DFT results

Task: estimate the PBE+D3(BJ) result for WTaS2Se2 (Pm).
Answer: heat of formation -0.9 eV atom⁻¹

Q: What does PET-OMAD-S (machine-learned potential) give for LiLaPbP2 (Pmmm)?
A: The heat of formation is -0.7 eV atom⁻¹.